{"formula": "MgRhAgGa", "sg": "#216", "xc": "DFT-PBEsol", "C44 [GPa]": 68.54, "unscreened plasma energy averaged over polarisation directions [eV]": 6.950, "direction-averaged resistivity scaling figure of merit (ρ0λ) [10⁻¹⁶ Ω m²]": 8.413, "Poisson's ratio (Hill)": 0.392}
{"formula": "BeZnPb2As4", "sg": "I-4", "xc": "MACE-MPA-0 (machine-learned potential)", "C44 [GPa]": 27.76, "frequency of the highest optical mode at Γ in the computed cell [cm⁻¹]": 514.0, "Poisson's ratio (Hill)": 0.340, "longitudinal wave velocity of the polycrystalline aggregate [km/s]": 3.611, "polycrystalline transverse sound velocity [km/s]": 1.779, "θD from the mean sound velocity [K]": 202.7}
{"formula": "Mg2MnHgTe4", "sg": "#156", "xc": "DFT-PBEsol", "remark": "not the ground state", "C44 [GPa]": 9.68, "largest on-site spin moment [μ_B]": 4.387, "Poisson's ratio (Hill)": 0.367, "longitudinal wave velocity of the polycrystalline aggregate [km/s]": 3.259, "polycrystalline transverse sound velocity [km/s]": 1.496, "θD from the mean sound velocity [K]": 156.7}
{"formula": "CsKCa2P2", "sg": "#99", "xc": "PET-OMAD-S+D3(BJ) (machine-learned potential)", "C44 [GPa]": 4.80, "Poisson's ratio (Hill)": 0.332}